{"compound": "(20-1) monoclinic PdAl2F8 surface", "space_group": "C2/m, No. 12", "method": "DFT (r2SCAN)", "intramolecular bond distance in adsorbed CO [Å]": 1.127}